At the r2SCAN+rVV10 level, the reaction Mg-O + HF → Mg-F + H-O of one molecule with one Mg-O bond in glassy MgSiO3 (at one 3.05 Å bond picked as typical, with the attacked Mg bonded to 5 O, and the leaving O to 2 Si at angles of 77° and 149° to the bond, in the product) (remark: a learned potential made the glass; other bonds change too; the attacked bond doesn't fully break) shows a Bader charge of the attacked Mg of 1.72 e, a Bader charge of the leaving O of -1.54 e, a Bader charge of the molecule's F of -0.88 e and a Bader charge of the transferred H of 0.69 e.